Within r2SCAN, CsAu2Tl (Fm-3m) is found to have a magnetic moment of 0.00 μB per atom.

Within r2SCAN+rVV10, RbMn2AsS (Pnma) is found to have a magnetic moment of 0.00 μB per atom.